DFT results

r2SCAN run on planar-constrained hexagonal h-Al0.83Sc0.17N with 16.7% of the cations replaced by Lu, stress-free, Al32Sc8Lu8N48 SQS supercell, one configuration (remark: not checked against measurements) finished: lattice constant a = 3.460 Å, lattice constant c = 4.378 Å
r²SCAN+rVV10 run on rocksalt-structured AlN with 12.5% of its cation sites taken by Zn and 12.5% by Si, stress-free, Al36Zn6Si6N48 SQS supercell, one configuration (remark: not checked against measurements) finished: lattice constant a = 4.051 Å
RPBE run on Al (Fm-3m) finished: lattice constant a = 4.0656 Å; vs expt.: a = 4.05 Å (fcc, 298 K, X-ray diffraction)
PBEsol run on layered hexagonal phase of AlN containing calcium at 4.17% and titanium at 4.17% of the cation sites, constrained to stay flat, stress-free, Al44Ca2Ti2N48 SQS supercell, one configuration (remark: not checked against measurements) finished: lattice constant a = 3.337 Å, lattice constant c = 4.179 Å
r2SCAN run on Zn-Ge co-doped wurtzite AlN with 25% Zn and 25% Ge on the cation sites, stress-free, Al24Zn12Ge12N48 SQS supercell, one configuration (remark: not checked against measurements) finished: lattice constant a = 3.148 Å, lattice constant c = 5.102 Å
r²SCAN+rVV10 run on wurtzite AlN alloyed with Sc at 50% of cation sites, where Sc-containing and Sc-free basal cation planes alternate, variable-cell relaxation to zero stress, Al24Sc24N48 supercell finished: lattice constant a = 3.321 Å, lattice constant c = 5.147 Å
r²SCAN+rVV10 run on oxygen-deficient La-doped rutile TiO2 (4 Ti-site La and 2 O vacancies in 8 f.u.), lowest arrangement found, stress-free, space group Cc, the ideal rutile cell's axes a ≤ b (remark: not checked against measurements; the rutile cell is probably only metastable; the rutile cell is partly reconstructed) finished: lattice constant a = 4.849 Å, lattice constant b = 4.849 Å, lattice constant c = 3.325 Å, volume per formula unit = 38.75 Å³, largest deviation of a cell angle from 90° = 7.4 degrees
LDA run on Pca2_1 ZrO2:Ca with 3.12% Ca on the cation sublattice and 1.56% compensating plus 3.12% uncompensated V_O on the O sublattice, stress-free, Zr31CaO61 SQS supercell, one configuration (remark: not checked against measurements) finished: lattice constant a = 5.212 Å, lattice constant b = 5.016 Å, lattice constant c = 5.036 Å